Computed values

Crystal  Space group  System  Functional  Remark  Result
Ca4N2ClI  R-3m  -  HSE06  -  computed largest energy gap near the Fermi level 3.375 eV; computed E_gap (HOMO-LUMO) 3.375 eV
monoclinic La2Cu2O5  #12  (1 0 0) surface, 6.1 Å film  r2SCAN  -  surface formation energy 0.64 J/m2
monoclinic Fr2Ag2HfSe4  #5  Hg at the Ag position (HgAg) (site 1 of 2), 1 in 8  optPBE-vdW  doubtful: the moment doesn't fit the electron count, so bands are partly filled on this k-mesh  total spin magnetic moment of the cell 0.740 μB; maximum site-projected spin moment 0.167 μB
tetragonal TiNbPdZn  #99  -  HISS+SOC  -  computed band gap 0.00 eV
trigonal Zn3S2Se  #156  -  r2SCAN  -  unit cell dimension a 3.874 Å; c-axis lattice parameter 9.494 Å
rhombohedral Mg7CoGe6O21  #148  middle pair  PBEsol  -  total spin magnetic moment of the cell 2 μB; maximum site-projected spin moment 0.729 μB
V5As3  C2/c  Ge substituting for As (next to 2 As and 8 V), 1 in 12  mBEEF  doubtful: it includes the strain energy of another functional's geometry  ΔE_sub -0.18 eV
spinel GeCu2O4  I41/amd  -  LDA  -  computed E_gap (HOMO-LUMO) 0.000 eV